Computed values

Within r²SCAN, a Zn atom (bonded to 4 O; 3.62 Å from the defect) at an O vacancy (charge 0; the missing O was bonded to 1 In, 1 Ga and 2 Zn; nearest metals Ga at 1.5 Å, Zn at 1.5 Å, In at 2.2 Å, Zn at 2.5 Å and Zn at 3.6 Å) in a-InGaZnO4 (cooling rate 3 K/ps) (remark: not checked against measurements; a learned potential made the glass; with the core hole its sign may differ) is found to have an initial-state ΔBE(Zn 1s) vs. the Zn mean in the defect-free film of -0.04 eV and a change in the atom's initial-state Zn 1s binding energy on introducing the defect of -0.01 eV.